{"formula": "ordered GeTe₀.₅Se₀.₅", "sg": "Pm, No. 6", "xc": "HSEsol", "formation energy per atom [eV/atom]": -0.10}
{"formula": "brownmillerite GaScSr₂O₅", "xc": "an independent-particle absorption spectrum (r2SCAN, shifted to HSE06's gap)", "sub-direct-gap refractive index n(589 nm)": 1.88, "calculated offset of the absorption edge above Eg [eV]": 0.62, "589 nm birefringence": 0.028, "index of refraction n for 589 nm light": 1.882}
{"formula": "MgCdO2", "sg": "R-3m", "xc": "HSEsol", "calculated Eg^dir [eV]": 3.52, "density ρ [g/cm^3]": 6.44, "energy relative to competing phases [meV atom⁻¹]": 56}
{"formula": "Y2ReC2", "sg": "Pnma", "case": "(011) surface", "xc": "r2SCAN meta-GGA", "E_surf [J m-2]": 1.78}
{"formula": "ReSc₆O₁₂", "sg": "R3̄, No. 148", "xc": "r2SCAN meta-GGA", "density ρ [g/cm^3]": 5.01, "energy relative to competing phases [meV atom⁻¹]": 13, "cohesive energy Ec [eV/atom]": 6.84}
{"formula": "cubic Sn₃Y(211) surface", "xc": "r2SCAN meta-GGA", "E_surf [J m-2]": 0.53}
{"formula": "Al₂Zn₃Te₆(112̄3) surface", "sg": "R3, No. 146", "xc": "r2SCAN+rVV10", "E_surf [J m-2]": 0.55}
{"formula": "NO3Br", "sg": "P212121", "xc": "HSE06 hybrid DFT", "calculated energy gap [eV]": 3.69}
{"formula": "Th4SiAs3", "sg": "P2/c", "xc": "r2SCAN+rVV10", "total magnetic moment per atom [Bohr magnetons per atom]": 0.00}
{"formula": "Ta₂BS", "sg": "P6₃/mmc, No. 194", "xc": "r2SCAN meta-GGA", "formation energy per atom [eV/atom]": -0.94}
{"formula": "Mg2CdTe3", "sg": "Cc", "xc": "HSEsol", "calculated energy gap [eV]": 2.64}
{"formula": "Ni₅YB₂(103) surface", "sg": "Immm, No. 71", "case": "nonmagnetic calculation", "xc": "r2SCAN meta-GGA", "E_surf [J m-2]": 2.00}
{"formula": "Cr₃GaMg₂S₈", "sg": "R3̄m, No. 166", "case": "temperature: 300", "xc": "Boltzmann equation in PET-OMat, on a structure that the potential relaxed and DFT didn't", "remark": "without scattering by spins", "b-axis lattice thermal conductivity at 300 K (machine-learned interatomic potential, phonon BTE) [W/mK]": 7.79, "lattice thermal conductivity along the c axis at 300 K (BTE, MLIP) [W/mK]": 8.38}
{"formula": "AlScB₃", "sg": "Cmcm, No. 63", "xc": "r2SCAN, quasi-harmonic to first order", "r²SCAN orientation-averaged coefficient of linear thermal expansion at 300 K [ppm/°C]": 7.4, "average linear thermal expansion coefficient from 300 to 1000 K calculated with r2SCAN [ppm/°C]": 9.6, "average Grüneisen parameter at 300 K (r2SCAN)": 1.44, "thermal pressure coefficient αK_T at 300 K calculated with r²SCAN [MPa/K]": 4.00}
{"formula": "spinel Cu₂GeO₄", "sg": "I4₁/amd, No. 141", "xc": "r2SCAN+U", "Λ50 (r2SCAN+U phonon BTE, 300 K) [nm]": 63.6, "four-phonon contribution to the total scattering rate of heat-carrying phonons at 300 K (BTE, r2SCAN+U) [%]": 12.0}
{"formula": "HgCa₂O₃", "sg": "R3̄m, No. 166", "xc": "HSE06 hybrid DFT", "total magnetic moment per atom [Bohr magnetons per atom]": 0.00}